Calculated properties

Compound & Space group & Theory & Density of states within about 0.2 eV of the Fermi level [states/eV per atom] \\
\hline
Pt2NiAl4 & R-3m & LDA & 0.397 \\